DFT results

compound & symmetry & system & functional & remark & computed energy band gap [eV] & experimental value \\
\hline
TiRuPtSn & Imm2, orthorhombic & - & DFT (r2SCAN) & - & 0.0 & - \\
In4GaP5 & I-4m2 & (100) surface, 6.1 Å film & hybrid DFT (HSE06) & - & 1.1 & bulk Ga0.2In0.8P (alloy, F-43m): band gap 1.54 eV (single crystal, 300 K, direct, absorption) \\
Y$_4$RuNi$_3$ & P4/mmm, tetragonal & - & hybrid DFT (HSE06) & - & 0.0 & - \\
Mg$_4$La$_2$PtAg (010) & Amm2, orthorhombic & 4.4 Å thick & hybrid DFT (HSE06) & - & 0.0 & - \\
MgAl$_2$SnO$_6$ & R3, rhombohedral & - & DD-r2SCANH & - & 6.6 & - \\
RhPtCu$_2$ & R3m, rhombohedral & - & SOGGA & - & 0.0 & - \\
CaBiO2I & Cmcm & (110) surface, 5.2 Å film & r2SCAN+rVV10 & - & 3.6 & - \\
Pt$_5$Ge (110) & C2/m, monoclinic & 4.5 Å thick & hybrid DFT (HSE06) & - & 0.0 & - \\
Fe$_5$Sb$_3$As & Imm2, orthorhombic & - & DFT (r2SCAN) & - & 0.0 & - \\
Cs$_3$Ag$_3$As$_2$ & R-3m, rhombohedral & - & DFT (PBEsol) & - & 1.4 & - \\
Na$_2$H$_6$PtO$_6$ & P-3, trigonal & 2D slab, 1 monolayer & HISS+SOC & - & 5.7 & - \\
BaPtGa$_2$ (11-20) & R-3m, rhombohedral & 6.4 Å thick & HISS+SOC & - & 0.0 & - \\
NiAlP & F-43m & (110) surface, 3.8 Å film & DFT (PBEsol) & - & 0.0 & - \\
ordered YSc$_{0.5}$Ga$_{0.5}$N$_2$ (010) & C2/m, monoclinic & 4.9 Å thick & hybrid DFT (HSE06) & doubtful: the run may have ended in a false, metastable or unconverged electronic or spin state & 0.0 & - \\
YSi2 & - & (10-11) film, about 8 Å thick, with Ga for the outermost Si & hybrid DFT (HSE06) & - & 0.0 & - \\
gallium monoxide (GaO) & Immm, orthorhombic & (010) facet, 6.0 Å thick & hybrid DFT (HSE06) & - & 3.2 & - \\